DFT results

formula  symmetry  case  functional  result
NbMoSe4  Cm  ultrathin sheet, 2 layers  PBE+D3(BJ)  work function 5.5 eV
W7Mo  Pm-3  substitutional Pb on the Mo site, 12.5% Pb  GGA-PBEsol  lattice constant a 5.040 Å; mean distance from the doped site to its 12 nearest neighbours 2.886 Å; change in volume per atom 0.511 %
WC-type niobium(III) nitride  P-6m2  (11-20) face, 10.3 Å film  GGA-PBEsol  mean distance to the nearest neighbour 2.149 Å; distance between the film's outermost nuclei 8.602 Å; shortest distance between two atoms 2.040 Å
Ti2CO2  I-4m2  ultrathin sheet, 2 layers  optB88-vdW  cleavage energy 0.6 J/m²
Cu3Al5  Pmm2  substitutional Ga on the Al site (site 3 of 4), 20% Ga  PBE+D3(BJ)  density of states within about 0.4 eV of the Fermi level 0.326 states/eV per atom
YCuAs2  P4/nmm  neutral interstitial As, 32-atom cell  r²SCAN  largest shift of a host atom 1.174 Å
Ga4AlP2As3  Cm  substitutional Se on the As site (site 2 of 3), 1 in 9  DFT-LDA  substitution energy 0.4 eV
MnP-type palladium monogermanide  Pnma  (001) face, 12.4 Å film  r2SCAN+D3(BJ)-ATM  surface energy 1.6 J/m²
In2AlSb3  I-4m2  (100) face, 6.9 Å film  PBEsol+D3(BJ)  electron affinity 4.5 eV
B12GeC2  Cm  substitutional Hg on the B site (site 2 of 8), 1 in 24  GGA-PBEsol  theoretical widest gap near the Fermi level 0.865 eV; theoretical gap between filled and empty levels 0.000 eV
BaSr3Cl8  Pm-3m  -  DFT-LDA  mean electron effective mass 0.37 electron masses
Co2HfSi2  I4/mmm  (100) surface, 3.7 Å film  GGA-PBE  mean distance to the nearest neighbour 2.319 Å; distance between the film's outermost nuclei 2.513 Å; shortest distance between two atoms 2.222 Å